| Formula | Symmetry | Case | Theory | Distance from the Sb atom to its nearest neighbour, N (charge +2) [Å] | Displacement of the Sb atom from the lattice site (charge +2) [Å] | Distance from the Sb atom to its nearest neighbour, N (charge +1) [Å] | Displacement of the Sb atom from the lattice site (charge +1) [Å] | Distance from the Sb atom to its nearest neighbour, N (charge 0) [Å] | Displacement of the Sb atom from the lattice site (charge 0) [Å] |
|---|---|---|---|---|---|---|---|---|---|
| ordered Ga<sub>0.125</sub>Al<sub>0.875</sub>N | Cm | Sb substitutional on Al, ordered-alloy cell, site 4b, N coordination number 4, mean interatomic distance to these N atoms 1.89 Å | DD-RSH-CAM | 1.96 | 0.01 | 2.03 | 0.16 | 2.05 | 0.07 |